Calculated properties

crystal, symmetry, system, functional, result
Sn₂FeNbO₆, P4/mmm, pressure: 3 GPa, WC, "near-Fermi-level density of states (DOS, window half-width ≈ 0.2 eV) 0.320 states/eV per atom; spin polarization ratio near the Fermi energy -47.74 %; largest atomic spin magnetic moment 2.899 μB"
HfNbS₄, -, "two-dimensional crystal, +2% equibiaxial in-plane strain", PBE, "near-Fermi-level density of states (DOS, window half-width ≈ 0.2 eV) 0.450 states/eV per atom"
Li₂Ga, P6₃/mmc, lattice parameters set to Ti₂Ga values, PBE, "near-Fermi-level density of states (DOS, window half-width ≈ 0.2 eV) 0.346 states/eV per atom; intraband plasma frequency ωp (isotropic average) 6.497 eV; Drude plasma frequency for light polarized in the basal plane 6.301 eV; c-axis Drude plasma frequency 6.873 eV; (ρλ)_avg over directions 10.22 10⁻¹⁶ Ω m²; ρλ perpendicular to the c-axis 10.70 10⁻¹⁶ Ω m²"
HfTaSe₄, -, two-dimensional crystal, r2SCAN, "near-Fermi-level density of states (DOS, window half-width ≈ 0.2 eV) 0.363 states/eV per atom"
NbWSi₄, C2/m, "ε_biax = -3% in the (001) plane, all other strains zero", AM05, "near-Fermi-level density of states (DOS, window half-width ≈ 0.2 eV) 0.257 states/eV per atom"
TiHfSiGe, Pmmm, lattice parameters set to TiNbSiGe values, WC, "near-Fermi-level density of states (DOS, window half-width ≈ 0.2 eV) 0.538 states/eV per atom"
TiMoSe2S2, P-6m2, -, r2SCAN, "near-Fermi-level density of states (DOS, window half-width ≈ 0.2 eV) 0.106 states/eV per atom"
TaVWC2, R3m, on the lattice of HfVWC2, LDA, "near-Fermi-level density of states (DOS, window half-width ≈ 0.2 eV) 0.652 states/eV per atom"